When an H atom (of a hydroxyl; nearest O at 0.981 and 1.98 Å; its O has Ga at 2.03 Å (which has 5 O), Ga at 2.05 Å (5 O), Zn at 2.22 Å (5 O)) at interstitial H (charge +1; as a hydroxyl; nearest metals Ga at 2.4 Å, Ga at 2.4 Å, Zn at 2.4 Å, Ga at 2.7 Å and Zn at 2.9 Å) in amorphous indium gallium zinc oxide with an atomic ratio of In:Ga:Zn = 1:2:1 is calculated with HSE06 on r2SCAN geometries (remark: such values missed their lab check, which had only other elements; a learned potential made the glass), the ²H quadrupole coupling constant C_Q is 0.246 MHz and the EFG asymmetry parameter η is 0.03.
When an H atom (of a hydroxyl; nearest O at 0.972 and 1.91 Å; its O has Zn at 1.94 Å (which has 4 O), In at 2.09 Å (5 O)) at interstitial H (charge +1; as a hydroxyl; nearest metals In at 2.6 Å, Ga at 2.7 Å, Zn at 2.7 Å, Zn at 2.8 Å and Ga at 3.0 Å) in amorphous InGaZnO4 is calculated with r²SCAN (remark: such values missed their lab check, which had only other elements; a learned potential made the glass), the ²H quadrupole coupling constant C_Q is 0.271 MHz and the EFG asymmetry parameter η is 0.04.
We ran r²SCAN on an H atom (of a hydroxyl; nearest O at 0.999 and 1.67 Å; its O has Ga at 1.97 Å (which has 4 O), Zn at 2.09 Å (4 O), In at 2.52 Å (4 O)) at interstitial H (charge -1; as a hydroxyl; nearest metals Ga at 2.4 Å, Zn at 2.6 Å, In at 2.7 Å, In at 2.7 Å and Zn at 3.0 Å) in amorphous indium gallium zinc oxide with an atomic ratio of In:Ga:Zn = 1:3:6 (remark: such values missed their lab check, which had only other elements; a learned potential made the glass; metals trap two of the electrons, and in HSE06 such forms are almost never as stable as charge +1) and found that its ²H quadrupole coupling constant C_Q is 0.195 MHz and its EFG asymmetry parameter η is 0.04.
When an H atom (neighbours Ga at 1.56 Å (which has 3 O); nearest O at 2.56 and 2.59 Å) at an O vacancy holding one H (charge -1; as H on metal; the missing O was bonded to 1 In and 2 Ga; nearest metals Ga at 1.4 Å, In at 1.9 Å, Ga at 2.1 Å, In at 3.4 Å and Ga at 3.5 Å) in amorphous indium gallium zinc oxide with an atomic ratio of In:Ga:Zn = 1:4:1 is calculated with r²SCAN (remark: such values missed their lab check, which had only other elements; a learned potential made the glass; metals trap two of the electrons, and in HSE06 such forms are almost never as stable as charge +1), the ²H quadrupole coupling constant C_Q is 0.074 MHz and the EFG asymmetry parameter η is 0.07.
When an H atom (of a hydroxyl; nearest O at 1.005 and 1.66 Å; its O has Ga at 1.89 Å (which has 4 O), Zn at 2.04 Å (5 O)) at interstitial H (charge +1; as a hydroxyl; nearest metals Zn at 2.3 Å, Ga at 2.4 Å, Zn at 2.9 Å, Zn at 3.0 Å and In at 3.0 Å) in amorphous In-Ga-Zn oxide (In:Ga:Zn = 2:1:1) is calculated with r²SCAN (remark: such values missed their lab check, which had only other elements; a learned potential made the glass; the structure isn't a minimum in HSE06), the ²H quadrupole coupling constant C_Q is 0.185 MHz and the EFG asymmetry parameter η is 0.06.
We ran LAK on r2SCAN geometries on an H atom (of a hydroxyl; nearest O at 0.988 and 1.76 Å; its O has Ga at 1.93 Å (which has 5 O), Zn at 2.05 Å (5 O)) at interstitial H (charge -1; as a hydroxyl; nearest metals Ga at 2.4 Å, Ga at 2.5 Å, Zn at 2.5 Å, Ga at 2.7 Å and Ga at 2.9 Å) in amorphous Ga-Zn-O with Ga:Zn = 1:1 (remark: such values missed their lab check, which had only other elements; a learned potential made the glass; metals trap two of the electrons, and in HSE06 such forms are almost never as stable as charge +1; includes a lasting rearrangement of the glass) and found that its ²H quadrupole coupling constant C_Q is 0.220 MHz and its EFG asymmetry parameter η is 0.05.
When an H atom (of a hydroxyl; nearest O at 0.977 and 1.91 Å; its O has In at 2.27 Å (which has 6 O), In at 2.30 Å (5 O), In at 2.32 Å (6 O)) at interstitial H (charge -1; as a hydroxyl; nearest metals In at 2.3 Å, In at 2.4 Å, In at 2.4 Å, In at 2.8 Å and In at 2.9 Å) in amorphous indium gallium zinc oxide with an atomic ratio of In:Ga:Zn = 3:1:2 is calculated with LAK on r2SCAN geometries (remark: such values missed their lab check, which had only other elements; a learned potential made the glass; it may ionize in a larger cell; metals trap two of the electrons, and in HSE06 such forms are almost never as stable as charge +1), the ²H quadrupole coupling constant C_Q is 0.256 MHz and the EFG asymmetry parameter η is 0.07.
When an H atom (neighbours Ga at 1.52 Å (which has 3 O); nearest O at 2.41 and 2.46 Å) at interstitial H (charge -1; as H on metal; nearest metals Ga at 1.5 Å, Ga at 2.3 Å, Ga at 3.0 Å, Ga at 3.4 Å and Ga at 3.5 Å) in non-crystalline Ga2O3 is calculated with LAK on r2SCAN geometries (remark: such values missed their lab check, which had only other elements; a learned potential made the glass; usually not the lowest form at this charge; includes a lasting rearrangement of the glass), the ²H quadrupole coupling constant C_Q is 0.099 MHz and the EFG asymmetry parameter η is 0.05.
When an H atom (neighbours Ga at 1.58 Å (which has 3 O), Ga at 1.97 Å (5 O); nearest O at 2.42 and 2.56 Å) at interstitial H (charge -1; as H on metal; nearest metals Ga at 1.6 Å, Ga at 2.0 Å, Zn at 2.6 Å, Zn at 3.1 Å and In at 3.3 Å) in amorphous In-Ga-Zn oxide (In:Ga:Zn = 2:1:3) is calculated with HSE06 on r2SCAN geometries (remark: such values missed their lab check, which had only other elements; a learned potential made the glass; usually not the lowest form at this charge), the ²H quadrupole coupling constant C_Q is 0.093 MHz and the EFG asymmetry parameter η is 0.04.
When an H atom (of a hydroxyl; nearest O at 0.994 and 1.71 Å; its O has Zn at 2.09 Å (which has 5 O), In at 2.18 Å (6 O), In at 2.34 Å (6 O)) at interstitial H (charge +1; as a hydroxyl; nearest metals Zn at 2.3 Å, In at 2.6 Å, In at 2.6 Å, Zn at 2.6 Å and In at 3.0 Å) in amorphous indium gallium zinc oxide with an atomic ratio of In:Ga:Zn = 4:2:3 is calculated with HSE06 on r2SCAN geometries (remark: such values missed their lab check, which had only other elements; a learned potential made the glass; the structure isn't a minimum in HSE06; includes a lasting rearrangement of the glass), the ²H quadrupole coupling constant C_Q is 0.208 MHz and the EFG asymmetry parameter η is 0.06.
When an H atom (neighbours In at 1.83 Å (which has 4 O), Zn at 2.11 Å (4 O); nearest O at 2.58 and 2.59 Å) at interstitial H (charge -1; as H on metal; nearest metals In at 1.8 Å, Zn at 2.1 Å, In at 2.6 Å, Zn at 2.8 Å and In at 3.0 Å) in amorphous indium gallium zinc oxide with an atomic ratio of In:Ga:Zn = 4:1:1 is calculated with LAK on r2SCAN geometries (remark: such values missed their lab check, which had only other elements; a learned potential made the glass; usually not the lowest form at this charge), the ²H quadrupole coupling constant C_Q is 0.052 MHz and the EFG asymmetry parameter η is 0.14.
When an H atom (of a hydroxyl; nearest O at 1.006 and 1.70 Å; its O has Ga at 1.97 Å (which has 4 O), In at 2.32 Å (4 O), In at 2.41 Å (6 O)) at interstitial H (charge -1; as a hydroxyl; nearest metals Ga at 2.4 Å, In at 2.4 Å, Ga at 2.4 Å, In at 2.7 Å and Ga at 2.7 Å) in amorphous In-Ga-O with In:Ga = 2:1 is calculated with LAK on r2SCAN geometries (remark: such values missed their lab check, which had only other elements; a learned potential made the glass; the structure isn't a minimum in HSE06; metals trap two of the electrons, and in HSE06 such forms are almost never as stable as charge +1), the ²H quadrupole coupling constant C_Q is 0.177 MHz and the EFG asymmetry parameter η is 0.08.